## LiAl3O(BO4)(BO3) (space group #11)
r2SCAN meta-GGA results
energy above the convex hull of competing phases: 30 meV per atom

## Ra2Pd2PtTl intermetallic (space group #8)
r2SCAN meta-GGA results
energy above the convex hull of competing phases: 66 meV per atom
density of states at the Fermi energy: 0.37 per eV per atom

## LaSnTe3 (lanthanum tin telluride) (space group #129)
r2SCAN+rVV10 results
energy above the convex hull of competing phases: 28 meV per atom
density of states at the Fermi energy: 0.18 per eV per atom

## Li2ZnIn2O5 (lithium zinc indium oxide) (space group #8)
r2SCAN meta-GGA results
energy above the convex hull of competing phases: 32 meV per atom

## BaLaAl4 intermetallic (space group #191)
r2SCAN meta-GGA results
energy above the convex hull of competing phases: 29 meV per atom
density of states at the Fermi energy: 0.38 per eV per atom

## Mo2ReSi6 (space group Immm)
r2SCAN meta-GGA results
energy above the convex hull of competing phases: 48 meV per atom

## La2RhSi (space group Amm2)
r2SCAN meta-GGA results
energy above the convex hull of competing phases: 49 meV per atom

## Cs8Sb2O9 (space group #2)
r2SCAN meta-GGA results
energy above the convex hull of competing phases: 13 meV per atom

## CaCeBi2O6 (calcium cerium bismuth oxide) (space group #6)
r2SCAN meta-GGA results
energy above the convex hull of competing phases: 69 meV per atom

## IrTeSe (space group #62)
r2SCAN meta-GGA results
energy above the convex hull of competing phases: 21 meV per atom
density of states at the Fermi energy: 0.24 per eV per atom

## Be4GaAsTe4 (space group #44)
r2SCAN+rVV10 results
energy above the convex hull of competing phases: 16 meV per atom

## HgInAsTe (space group #160)
DFT (PBE) results
energy above the convex hull of competing phases: 26 meV per atom

## AcSBr (space group #186)
r2SCAN+rVV10 results
energy above the convex hull of competing phases: 38 meV per atom

## CaSbO2I (space group Cmcm)
r2SCAN meta-GGA results
energy above the convex hull of competing phases: -28 meV per atom

## Li2BaCaH6 (lithium barium calcium hydride) (space group #121)
r2SCAN meta-GGA results
energy above the convex hull of competing phases: 40 meV per atom

## SrLaAl4 (space group P6/mmm)
r2SCAN meta-GGA results
energy above the convex hull of competing phases: 22 meV per atom